Computed values

[HSE06] monoclinic Pb3HfTi2O9 [Pm, No. 6]: computed energy gap = 3.3 eV
[PBE] HfWO5 [Pmn21]: atomic volume = 15 Å³ per atom
[PBE] D03 Fe3Si, at 5 GPa: lattice parameter a = 5.559 Å, ρ = 7.562 g/cc, mean nearest-neighbor separation = 2.407 Å, smallest first-neighbour distance of silicon = 2.407 Å, maximum distance from Si to its first-shell neighbors = 2.407 Å, relative volume change = -2.155 % [experiment: Fe3Si (Fm-3m) at ambient pressure: a = 5.64 Å, density 7.191 g/cm³ (single crystal, 293 K)]
[SCAN] hexagonal BiPd [P63/mmc, No. 194]: average DOS within approximately ±0.2 eV of the Fermi level = 0.447 states/eV per atom, Fermi velocity averaged over the Fermi surface = 8.690 10⁵ m/s
[PBE+D3(BJ)] monoclinic W3MoS4Te4 [Pm, No. 6]: atomic volume = 21 Å³ per atom
[GFN1-xTB (tight binding)] Al4P3As [I-42m]: polycrystalline shear modulus in the Voigt-Reuss-Hill approximation = 35.98 GPa, VRH Young's modulus = 92.06 GPa, elastic stiffness coefficient c11 = 101.2 GPa, elastic stiffness coefficient c12 = 53.69 GPa, elastic stiffness coefficient c13 = 53.71 GPa, elastic stiffness coefficient c33 = 100.8 GPa
[rev-vdW-DF2] Nb2RuAg [P4/mmm]: atomic volume = 17 Å³ per atom
[LDA] rhombohedral KLiNb2O6 [R3, No. 146]: atomic volume = 14 Å³ per atom
[PBE+D3(BJ)] moncheite (PtTe2), on the lattice of VTe2: mean nearest-neighbor separation = 2.675 Å, average distance from the Pt site to its 6 nearest neighbors = 2.675 Å
[PET-OMat-S (machine-learned potential)] orthorhombic TiHf2ZrSi4 [Pmmm, No. 47]: lowest optical phonon frequency at Γ (imaginary shown as negative) = -81.62 cm-1
[PBE] Ta2NbCN2 [Pm]: average DOS within approximately ±0.2 eV of the Fermi level = 0.225 states/eV per atom
[PBE] monoclinic Li2GeS3 [Cc, No. 9]: lattice parameter a = 6.656 Å, b lattice parameter = 11.97 Å, unit-cell parameter c = 6.489 Å, ρ = 2.432 g/cc, mean nearest-neighbor separation = 2.281 Å, β (conventional cell) = 105.2 degrees
[LAK] tetragonal Sr2HfZrO6 [P4/mbm, No. 127] (remark: doubtful: it includes the strain energy of another functional's geometry): energy difference ΔE with respect to the I4/m ordered configuration = 0.242 meV atom⁻¹
[MACE-MPA-0+D3(BJ) (machine-learned potential)] hexagonal InGaO3 [P63/mmc, No. 194]: lowest optical phonon frequency at Γ (imaginary shown as negative) = 82.00 cm-1
[MACE-MPA-0 (machine-learned potential)] rhombohedral ordered Hf0.25Zr0.75S2 [R-3m, No. 166]: elastic stiffness coefficient c44 = 28.56 GPa
[PBE+D4] InGaTe2 [R3m]: atomic volume = 32 Å³ per atom